Calculated properties

Task: estimate the rev-vdW-DF2 result for the reaction SiF3CH3* → SiF2CH3* + F* on Si-terminated CoSi2(111).
Answer: breaking Si-F bond distance at the TS 1.79 Å, modulus of the imaginary harmonic frequency of the transition structure on a rigid slab 164 cm-1, net Bader charge on the adsorbate in the activated complex -0.34 e and ΔZPE‡ (forward) -0.03 eV

Task: estimate the rev-vdW-DF2 result for the surface dissociation step SiF$_4$* + * → SiF$_3$* + F* on Ni/Si-terminated NiSi(111).
Answer: breaking Si-F bond distance at the TS 1.70 Å, modulus of the imaginary harmonic frequency of the transition structure on a rigid slab 81 cm-1, net Bader charge on the adsorbate in the activated complex -0.40 e and ΔZPE‡ (forward) -0.04 eV

Q: What does rev-vdW-DF2 give for SiClF$_2$* → SiClF* + F* on the Si-terminated NiSi$_2$(111) surface?
A: The breaking Si-F bond distance at the TS is 1.82 Å, the modulus of the imaginary harmonic frequency of the transition structure on a rigid slab is 85 cm-1, the net Bader charge on the adsorbate in the activated complex is -0.39 e and the ΔZPE‡ (forward) is -0.03 eV.

Task: estimate the rev-vdW-DF2 result for the reaction SiF2I* → SiFI* + F* on Si-terminated NbSi2(10-12).
Answer: breaking Si-F bond distance at the TS 2.27 Å, modulus of the imaginary harmonic frequency of the transition structure on a rigid slab 127 cm-1, net Bader charge on the adsorbate in the activated complex -0.88 e and ΔZPE‡ (forward) -0.03 eV

Q: What does rev-vdW-DF2 give for the elementary step SiFCH3* + * → SiCH3* + F* on Mo(110)?
A: The breaking Si-F bond distance at the TS is 2.17 Å, the modulus of the imaginary harmonic frequency of the transition structure on a rigid slab is 184 cm-1, the net Bader charge on the adsorbate in the activated complex is -0.57 e and the ΔZPE‡ (forward) is -0.01 eV.

Task: estimate the rev-vdW-DF2 result for *SiHF$_3$ → *SiHF$_2$ + *F over Ir(111) (remark: it probably has a faster way to split).
Answer: breaking Si-F bond distance at the TS 1.72 Å, modulus of the imaginary harmonic frequency of the transition structure on a rigid slab 168 cm-1, net Bader charge on the adsorbate in the activated complex -0.22 e and ΔZPE‡ (forward) -0.03 eV

Q: What does rev-vdW-DF2 give for splitting of chemisorbed SiF$_3$N(CH$_3$)$_2$ into adsorbed SiF$_2$N(CH$_3$)$_2$ and a fluorine adatom on Si-terminated WSi$_2$(112) with the tetragonal structure (remark: the saddle has no imaginary mode on a rigid slab)?
A: The breaking Si-F bond distance at the TS is 1.74 Å, the net Bader charge on the adsorbate in the activated complex is -0.80 e and the ΔZPE‡ (forward) is -0.03 eV.

Q: What does rev-vdW-DF2 give for the reaction SiH2F2* → SiH2F* + F* on Si/Ti-terminated C54-TiSi2(131) (axes a < b < c)?
A: The breaking Si-F bond distance at the TS is 2.27 Å, the modulus of the imaginary harmonic frequency of the transition structure on a rigid slab is 142 cm-1, the net Bader charge on the adsorbate in the activated complex is -0.95 e and the ΔZPE‡ (forward) is -0.04 eV.